Calculated properties

Q: What does ωB97M-V//ωB97X-D3(BJ) give for the gas-phase protolysis TiCpCl2F + HF → TiCpClF2 + HCl (remark: this method missed its lab check on transition metals' reaction enthalpies)?
A: The enthalpy of reaction at 298 K is -20.7 kJ/mol, the Gibbs free energy of reaction at 100 °C and 1 bar is -20.9 kJ/mol, the Gibbs free energy of reaction at 200 °C and 1 bar is -20.9 kJ/mol, the Gibbs free energy of reaction at 300 °C and 1 bar is -21.0 kJ/mol and the Gibbs free energy of reaction at 400 °C and 1 bar is -21.1 kJ/mol.

Task: estimate the r2SCAN-D4//ωB97X-D3(BJ) result for the reaction of SiBr₄ with PH₃ to form PH₂SiBr₃ and HBr in the gas phase.
Answer: enthalpy of reaction at 298 K 52.2 kJ/mol

Task: estimate the PBE0-D3(BJ)//ωB97X-D3(BJ) result for the gas-phase conversion of Rh(acac) into RhH(acac)(SH) by oxidative addition of H₂S (acac: acetylacetonate) (remark: the same calculation in ωB97M-V missed its lab check on transition metals' reaction enthalpies; a ground state's spin is unsure).
Answer: enthalpy of reaction at 298 K -152.9 kJ/mol

Q: What does PBE0-D3(BJ)//ωB97X-D3(BJ) give for the formation of [Cu(C₂H₅)(acac)I] from [Cu(acac)] and CH₃CH₂I by gas-phase oxidative addition (acac: acetylacetonate) (remark: the same calculation in ωB97M-V missed its lab check on transition metals' reaction enthalpies)?
A: The enthalpy of reaction at 298 K is -70.3 kJ/mol.

Q: What does PW6B95-D3(BJ)//ωB97X-D3(BJ) give for the gas-phase protolysis TaH3Cp2 + HI → TaH2Cp2I + H2 (remark: the same calculation in ωB97M-V missed its lab check on transition metals' reaction enthalpies)?
A: The enthalpy of reaction at 298 K is -104.9 kJ/mol.

Q: What does PBE0-D3(BJ)//ωB97X-D3(BJ) give for the oxidative addition Mo(C₆H₆)(CO)₂(g) + CH₃CH₂I(g) → Mo(C₂H₅)(C₆H₆)I(CO)₂(g) (remark: the same calculation in ωB97M-V missed its lab check on transition metals' reaction enthalpies; the path may end in a higher isomer of the product)?
A: The enthalpy of reaction at 298 K is -138.8 kJ/mol.

Task: estimate the PW6B95-D3(BJ)//ωB97X-D3(BJ) result for the reaction of WH(CH₃)₅ with H₂ to form WH₂(CH₃)₄ and CH₄ in the gas phase (remark: the same calculation in ωB97M-V missed its lab check on transition metals' reaction enthalpies).
Answer: enthalpy of reaction at 298 K -66.0 kJ/mol

Task: estimate the r2SCAN-D4//ωB97X-D3(BJ) result for Pt(CH₃)₂(cod) + N₂H₄ → Pt(CH₃)₂(NH₂)₂(cod) (gas phase, oxidative addition) (cod: 1,5-cyclooctadiene) (remark: the same calculation in ωB97M-V missed its lab check on transition metals' reaction enthalpies; the path may end in a higher isomer of the product).
Answer: enthalpy of reaction at 298 K 16.5 kJ/mol